Zn23Be9O32 (P-4), no spin; HSE06; crystallographic density Dx: 5.33 g/cc
Mg₄Sn₂Sr (P4₂/mnm); r2SCAN; crystallographic density Dx: 3.81 g/cc; energy relative to the most stable decomposition products: 17 meV atom⁻¹; E_coh: 2.55 eV/atom; electronic DOS g(EF): 0.38 per eV per atom
As₂Ga₄SnTe(110) (I4̄2m); r2SCAN+rVV10; γ_surf: 0.68 J m⁻²
PbSe₂ (lead diselenide) (P3̄m1); vdW-DF3-opt2; energy barrier for interlayer sliding: 5.04 meV/Å^2; interlayer sliding barrier (at the harder gap if there are two): 5.04 meV/Å^2
Co(ClO₄)₂ (cobalt perchlorate) (R3̄); r2SCAN (remark: the magnetic order is undecided); net spin moment: 0.27 Bohr magnetons per atom
AgAsO₄Sr (Pnma); HSE06; computed energy gap: 3.20 eV
NaAg7Rh8S16 (Cm); r2SCANh; computed energy gap: 1.48 eV
KSnSb (P63mc), (0001) surface; r2SCAN+rVV10; γ_surf: 0.45 J m⁻²
CuPtS₃Sb (P2₁2₁2₁); HSE06; computed energy gap: 1.54 eV
Zr5AuSb3 (P63/mcm), no spin; r2SCAN; crystallographic density Dx: 8.72 g/cc; E_coh: 5.20 eV/atom; electronic DOS g(EF): 0.401 per eV per atom
Ag₃BO₃ (silver orthoborate) (R3̄c); r2SCAN; elastic shear modulus: 11 GPa; E-modulus: 33 GPa
Ag₈GaIn₂ (C2/m); r2SCAN; E_f: -0.01 eV/atom
Pt₂Te (P6₃/mmc), B interstitial defect; r2SCAN; volume change on inserting one B atom: 6.4 Å3; net cell magnetic moment change ΔM for one added B atom: 0.00 μ_B
Hg₁₂Mg₃RuS₁₆ (Fmm2); r2SCAN+rVV10; largest local moment: 1.26 μ_B; net magnetization: 0.00 T
Co₄Pt₅ (I4/mmm); r2SCAN; lowest antisite pair formation energy: -0.07 eV
Bi₂KNaO₁₂Ti₄(011̄2) (R3); r2SCAN; γ_surf: 0.87 J m⁻²
ordered AlSb₀.₅As₀.₅ (P4̄m2); HSEsol; computed energy gap: 1.28 eV
MgHfBi (I4/mmm), (001) surface; r2SCAN; work function Φ: 3.42 eV
B₃H₃O₁₄Zn₈ (R32); r2SCANh; net spin moment: 0.00 Bohr magnetons per atom
perovskite IrO₃Sr (Pnma); r2SCAN; elongation of the Wulff shape: 1.16; Wulff shape flatness: 1.063; percentage area of the main crystallographic form in the equilibrium habit: 28 %; Wulff-shape surface energy Σγ_hkl A_hkl/ΣA_hkl: 1.16 J m⁻²; formation energy at a particle size of 5 nm: -1.683 eV/atom; degree of sphericity of the equilibrium crystal habit: 0.95
Al₂Mg₄Th (P4₂/mnm); r2SCAN; elastic shear modulus: 34 GPa; E-modulus: 85.3 GPa
FeNb₂Se₁₀Ta (Pm); r2SCAN+rVV10; V/N: 22.1 Å³/atom
gadolinium aluminum garnet (GdAG); r2SCAN+U, at the ground state's structure; predicted Ce³⁺ 5d level position below the host CBM: 0.35 eV
Ba2PbO3 (P21/c); r2SCAN; crystallographic density Dx: 6.97 g/cc; energy relative to the most stable decomposition products: 4 meV atom⁻¹; E_coh: 4.86 eV/atom
Tl2BeGeTe4 (I-42m); r2SCAN; crystallographic density Dx: 6.80 g/cc; energy relative to the most stable decomposition products: 22 meV atom⁻¹; E_coh: 2.90 eV/atom
Ca₅Ga₆O₁₄ (Cmc2₁); HSE06; net spin moment: 0.00 Bohr magnetons per atom
ilmenite NaBiO3 (R-3); G₀W₀@r2SCAN; offset of the lowest direct bandgap above the fundamental bandgap in one-shot GW before excitonic corrections: 0.14 eV
Fe₃NNi (Pm3̄m); r2SCAN+rVV10; E_surf for the lowest-energy termination of the most easily formed face: 1.25 J m⁻²; electron work function for the energetically most favorable surface orientation and termination: 4.32 eV
RuTh₃ (Pnma); r2SCAN; K0: 65 GPa
Cd₂CuGaTe₄(110) (I4̄2m); HSE06, as a correction to r2SCAN+rVV10; IP_HSE06: 5.42 eV; HSE06 electron affinity of the most stable surface: 4.08 eV
NaInTe2 (I4/mcm); HSE06; computed energy gap: 1.34 eV
CaIrNiSi₂ (I4̄m2); r2SCAN; E_f: -0.81 eV/atom